Formula & Space group & System & Method & Remark & Result & measured \\
\hline
CIY & - & 2D form, +0.75% uniaxial strain along a shortest lattice vector & PBEsol & - & density of states within about 0.2 eV of the Fermi energy 0.275 states/eV per atom; E(ε) − E(0) 0.202 meV per atom; uniaxial membrane stress (negative in compression) 0.781 N/m & - \\
Ag2Br3 & R-3c & - & PBEsol & - & density of states within about 0.2 eV of the Fermi energy 1.001 states/eV per atom & - \\
Hf2PtSe4Te2 & P3m1 & - & LDA & - & density of states within about 0.2 eV of the Fermi energy 0.171 states/eV per atom & - \\
Cr4ZnGeC2 & P-6m2 & - & LDA & - & density of states within about 0.2 eV of the Fermi energy 0.822 states/eV per atom & - \\
HfIn & Pm-3m & - & PBEsol & - & density of states within about 0.2 eV of the Fermi energy 1.261 states/eV per atom; average band velocity magnitude at EF 3.794 10⁵ m/s & - \\
Co2Ni2Pd & R-3m & - & r2SCAN & - & density of states within about 0.2 eV of the Fermi energy 1.067 states/eV per atom; spin polarisation near the Fermi level -74.16 %; maximum site-projected spin moment 1.982 μB & - \\
Fe2Ni & P-3m1 & +2% biaxial strain in the (0001) plane & PBE & - & density of states within about 0.2 eV of the Fermi energy 1.061 states/eV per atom; average band velocity magnitude at EF 2.753 10⁵ m/s; spin polarisation near the Fermi level -69.84 %; maximum site-projected spin moment 2.612 μB; ⟨σ∥⟩ (tension positive) 5.539 GPa & - \\
ZrTiS4 & I-4m2 & - & PBEsol & doubtful & density of states within about 0.2 eV of the Fermi energy 0.101 states/eV per atom & - \\
Ge2Pt & P6/mmm & - & r2SCAN & - & density of states within about 0.2 eV of the Fermi energy 0.662 states/eV per atom; average band velocity magnitude at EF 6.360 10⁵ m/s; relative energy E_rel (reference: Pnnm structure) 733.5 meV per atom & - \\
FeNi3 & Pmmm & - & WC & - & density of states within about 0.2 eV of the Fermi energy 1.017 states/eV per atom; average band velocity magnitude at EF 2.740 10⁵ m/s; spin polarisation near the Fermi level -68.51 %; maximum site-projected spin moment 2.748 μB & FeNi3 (phase not stated): ordered moment 2.97 μB (for Fe, ordered alloy, order about 0.9 assumed, neutron diffraction) \\
N4Ti3Zr & Pm-3m & +2% uniaxial strain along [001] & revPBE & - & density of states within about 0.2 eV of the Fermi energy 0.452 states/eV per atom; E(ε) − E(0) 4.754 meV per atom; applied uniaxial stress (σ > 0 for tension) 7.811 GPa & - \\
Ge4Ni3Pd & Pm & - & PBEsol & - & density of states within about 0.2 eV of the Fermi energy 0.288 states/eV per atom & - \\
CdS2Sn & P4/mmm & on the lattice of SnGeS2 & vdW-DF-C09 & - & density of states within about 0.2 eV of the Fermi energy 0.176 states/eV per atom & - \\
A15 Mo3Ge & Pm-3n & - & PBE & - & density of states within about 0.2 eV of the Fermi energy 0.466 states/eV per atom; Hill-averaged shear modulus GH 118.6 GPa; E_VRH 304.9 GPa; C11 431.1 GPa; C12 139.6 GPa; C44 103.3 GPa & - \\
C2In2Sc3Sr3 & P-4m2 & - & r2SCAN & - & density of states within about 0.2 eV of the Fermi energy 0.853 states/eV per atom & - \\
SiC & P-6m2 & - & WC & - & density of states within about 0.2 eV of the Fermi energy 0.284 states/eV per atom; average band velocity magnitude at EF 10.96 10⁵ m/s; relative energy E_rel (reference: Pm structure) 427.4 meV per atom & - \\